{"compound": "interstitial C near the interface of nitrided SiO2 on the polar faces of 4H-SiC", "system": "0.6 Å into the amorphous SiO2 from interface 2, the C face, (000-1), of 4H-SiC against nitrided SiO2, bonded to 1 C + 3 Si at charge +2, bonded to 1 C + 2 Si at charge -4", "method": "TASK", "remark": "one site in one model; one charge is only metastable; includes a wider rearrangement of the stack; the defect moves or rebonds away from this site; the same calculation in HSE06 missed its lab check", "0/-1 trap level above the valence band edge of 4H-SiC [eV]": 2.99}